## PbSnO3/SrHf0.25Ti0.75O3 heterojunction on a (001) SrHf0.25Ti0.75O3 substrate
a dielectric-dependent hybrid + spin-orbit coupling results
valence-band edge of the first layer above that of the second layer: 0.552 eV
calculated band gap Eg of the first layer: 3.231 eV
calculated band gap Eg of the second layer: 3.691 eV